Computed values

[r2SCAN+rVV10//rev-vdW-DF2] the reaction CHCHO* + O* → CCHO* + OH* on Mo(321) (remark: the same calculation in rev-vdW-DF2 missed its lab check): activation energy relative to the separately adsorbed reactants = 1.16 eV
[HSE06] wurtzite GaN in P63mc, F on N's site, neutral, F relaxed off the site, like an interstitial beside a vacancy (remark: rough, as an atom is too loosely held to be harmonic): smallest eigenvalue of the on-site force-constant matrix of F = 2.7 eV/Å², intermediate principal on-site spring constant k_mid of fluorine = 7.0 eV/Å², on-site force constant of F along the stiffest direction = 12.9 eV/Å²
[rev-vdW-DF2] α-cristobalite SiO2(101) with 4.9 single silanols per nm², band of the bend of OH bonded to Si (mixed with the motion of the slab's own bonds; Si-O stretch of OH bonded to Si; the 3rd highest in wavenumber of 3 such; one mode per cell) at the reacting site after the step Mo(CO)6 → Mo(CO)5* + CO, 1.6 nm² cell (remark: such values missed their lab check in r2SCAN+rVV10; the product may have lower forms; less sure, as it couples to atoms that were held): ν̃_harm = 813 cm-1
[r2SCAN] amorphous InGaZnO4 of low density (5.24 g/cm³), O atom (bonded to 1 In, 1 Ga and 2 Zn; to 1 In, 1 Ga and 1 Zn without the defect; 2.00 Å from the defect) at an O vacancy (charge +2; the missing O was bonded to 1 In, 1 Ga and 1 Zn; nearest metals In at 1.8 Å, Zn at 2.1 Å, Ga at 2.5 Å, Zn at 2.8 Å and Zn at 3.1 Å) (remark: such values missed their lab check; a learned potential made the glass; includes a lasting rearrangement of the glass; the sign means little, as η is near 1): NQCC C_Q for ¹⁷O = -3.45 MHz, EFG asymmetry parameter η = 0.99